Computed values

F at the Σ9 (221)[1-10] symmetric tilt boundary in face-centred cubic Cu, 1.3 solute atoms per nm² by DFT (PBEsol) (remark: the same calculation in r2SCAN missed its lab check) → segregation energy from its most stable site in bulk Cu (negative if bound) (most stable site) -0.71 eV
Mn diffusion along the coincidence interface of Cu(111) with β-Si3N4(0001), matched at 9:1 surface cells, rotated by 0°, Si3N4 strained by -0.3% and -0.3% by DFT (PBEsol) (remark: the same calculation in r2SCAN missed its lab check; an idealized interface) → segregation energy from its most stable site in bulk Cu (negative if bound) -0.27 eV
O diffusion along the coincidence interface of Cu(111) with Ti-terminated TiN(111), matched at 4:3 surface cells, rotated by 30°, TiN strained by -2.4% and -2.4% by DFT (r2SCAN) (remark: this method missed its lab check; an idealized interface) → segregation energy from its most stable site in bulk Cu (negative if bound) -3.07 eV
Al diffusion along the coincidence interface of Cu(111) with Ta-terminated WC-type TaN(0001), matched at 4:3 surface cells, rotated by 30°, TaN strained by -0.6% and -0.6% by DFT (r2SCAN) (remark: this method missed its lab check; an idealized interface) → segregation energy from its most stable site in bulk Cu (negative if bound) -0.18 eV